DFT results

OH-terminated amorphous SiO$_2$ (4.1 OH nm⁻²), reaction O-H* + HfCl4 → O-HfCl3* + HCl at a full inhibitor layer of (3-aminopropyl)triethoxysilane (bound by APTES + H* → SiC7H18NO2* + C2H6O; 1.4 per nm²), 1.45 nm² cell, gas at 10 Pa | transition-state theory on HSE06-D3(BJ)//r²SCAN+rVV10 (remark: not checked against measurements; from a constrained structure, not a true saddle; one patch of a glass that a learned potential made; the products lie above the transition state; the slab has a lower form; with estimated vibrations) | log10 of the net rate per site in s⁻¹ at 150 °C, ignoring competing reactions 4.2 | log10 of the net rate per site in s⁻¹ at 250 °C, ignoring competing reactions 4.1 | log10 of the net rate per site in s⁻¹ at 350 °C, ignoring competing reactions 4.1